DFT results

compound & symmetry & functional & result \\
\hline
TiWMoIr & F$\bar{4}$3m, no. 216 & DFT-LDA & formation enthalpy -0.3 eV per atom \\
Li$_2$PbSnCl$_6$ & R3, no. 146 & r²SCAN & conduction-band effective mass 1.19 m_e \\